formula; space group; system; functional; remark; result
CuAgB2Se4; I-4; -; MACE-MPA-0 (machine-learned potential); -; V/N 18.6 Å³/atom
Sr2Pt2In; C2/c; -; r²SCAN; -; formation energy from the elements -0.92 eV atom⁻¹
CaMnCl4; P2/m; sheet, 2L; HSE06; -; ionization energy 7.97 eV
DyVO4; I41/a; (001) surface, 5.6 Å film; r²SCAN; doubtful: the cell isn't fully relaxed; maximum local spin moment 4.894 Bohr magnetons